Calculated properties

Q: What does PET-MAD, in a cluster expansion on structures that the potential relaxed and DFT didn't give for L12 TaIr3 (Pm-3m)?
A: The share of antisites at 1000 K by a learned potential's cluster expansion is 0.0 % and the ordering energy by a learned potential's cluster expansion is 365 meV per atom.

Task: estimate the PET-MAD, in a cluster expansion on structures that the potential relaxed and DFT didn't result for ClSZr (#59) (pair: Cl S).
Answer: share of antisites at 1000 K by a learned potential's cluster expansion 0.0 % and ordering energy by a learned potential's cluster expansion 221 meV per atom